Simulation summary

## cubic Zn3MgSe4 (No. 215), Ti incorporated on the Mg sublattice, an ordered alloy
DD-RSH-CAM results
distance from the Ti atom to its nearest neighbour, Se (charge +2): 2.40 Å
displacement of the Ti atom from the lattice site (charge +2): 0.02 Å
distance from the Ti atom to its nearest neighbour, Se (charge +1): 2.48 Å
displacement of the Ti atom from the lattice site (charge +1): 0.01 Å
distance from the Ti atom to its nearest neighbour, Se (charge 0): 2.58 Å
displacement of the Ti atom from the lattice site (charge 0): 0.00 Å

## cubic Zn7MgSe8 (No. 216), interstitial Ti, an ordered alloy
DD-RSH-CAM results
distance from the Ti atom to its nearest neighbour, Se (charge +3): 2.45 Å
distance from the Ti atom to its nearest neighbour, Se (charge +2): 2.73 Å
distance from the Ti atom to its nearest neighbour, Zn (charge +1): 2.70 Å

## orthorhombic Sb2Se3 (No. 62), interstitial Ti
DD-RSH-CAM results
remark: this charge state isn't settled
distance from the Ti atom to its nearest neighbour, Se (charge +4): 2.38 Å
distance from the Ti atom to its nearest neighbour, Se (charge +3): 2.46 Å
distance from the Ti atom to its nearest neighbour, Se (charge +2): 2.58 Å
distance from the Ti atom to its nearest neighbour, Se (charge -1): 2.40 Å